{"compound": "rhombohedral Pb₃MgSe₂Te₂", "space_group": "No. 160", "method": "PET-OMat-S (machine-learned potential)", "volume [Å3/atom]": 30.4}